Computed values

[r2SCAN+U] ferrous tantalate (FeTa2O6) (P42/mnm, no. 136), T = 600 K: size of cubic forces relative to harmonic forces in per cent for classical thermal motion = 21, four-phonon share of heat-carrying phonon scattering in per cent = 18, coherences' conductivity κ_C as a percentage of total lattice thermal conductivity = 25
[HSE06+SOC] BaAgInF6 (P312), electrons: thermoelectric power (TEP) at 300 K with doping of 1e+18 per cubic centimetre = -423 μV/K, thermoelectric power (TEP) at 300 K with doping of 1e+19 per cubic centimetre = -231 μV/K, thermoelectric power (TEP) at 300 K with doping of 1e+20 per cubic centimetre = -78 μV/K